Q: What does PBEsol+DMFT give for Sn₆Au₂Mn (Immm, No. 71)?
A: The max. long-lived d moment (PM state) is 3.217 μB and the largest instantaneous d-electron local moment is 3.417 μB.